| crystal | space group | case | method | result |
|---|---|---|---|---|
| ordered Hf₂CTe₀.₅Se₀.₅ | R3m | 1/1 SL | MACE-MPA-0 (machine-learned potential) | GH 92.19 GPa; Young's modulus (Voigt–Reuss–Hill average) 233.6 GPa; C11 290.4 GPa; C12 107.6 GPa; C13 107.2 GPa; C33 278.6 GPa |
| Co₂NiFeZr₈ | P422 | 1/1 SL | MACE-MPA-0 (machine-learned potential) | GH 25.17 GPa; Young's modulus (Voigt–Reuss–Hill average) 70.54 GPa; ν_VRH 0.401; longitudinal acoustic velocity (polycrystalline average) 4.614 km s⁻¹; transverse elastic wave velocity in the polycrystal 1.873 km s⁻¹; Debye temperature from elastic constants 238.5 K |